With a learned potential (on structures that it relaxed and DFT didn't), we obtain for Mg2GeO4 (space group Pnma) (ion: Li, by: interstitial, directions: 1) a migration barrier for interstitial Li along the easiest path, by a learned potential of 1.07 eV. With a learned potential (on structures that it relaxed and DFT didn't), we obtain for monoclinic Mg2Ge3O8 (space group C2/m) (ion: Li, by: interstitial, directions: 1) a migration barrier for interstitial Li along the easiest path, by a learned potential of 0.28 eV.